When a surface Co atom (bonded to 9 Co, and to C and Co of the adsorbate; level with the adsorbate-free surface's top heavy atom; one of 3 alike) beside the adsorbed product of the step CCTBA → CO* + C11H10Co2O5* (CCTBA dissociates at its Co-C bond) on bare Co(0001) surface (surface concentration Γ = 1.19 nm⁻²) is calculated with RPBE ΔSCF on r²SCAN+rVV10 geometries (remark: its lab check passed, but had no case like this; its calibration, in a metal, may not carry over; the product may have lower forms; about the mean of a spin-split line), the Co 2p3/2 core-level binding energy relative to EF (calibrated against one experimental peak) is 778.28 eV.
When a surface Co atom (bonded to 7 Si, and to Cl of the adsorbate; 0.5 Å below the adsorbate-free surface's top heavy atom; one of 2 alike) beside reacted SnCl4 (split into Cl2Sn (on Co and Si) and 2 × Cl (on Co and Si)) on bare CoSi2(111), ending in a Si-Co-Si trilayer (coverage 0.91 per nm²) is calculated with RPBE ΔSCF on r²SCAN+rVV10 geometries (remark: its lab check passed, but had no case like this; its calibration, in a metal, may not carry over; other products may be lower), the Co 2p3/2 core-level binding energy relative to EF (calibrated against one experimental peak) is 778.38 eV.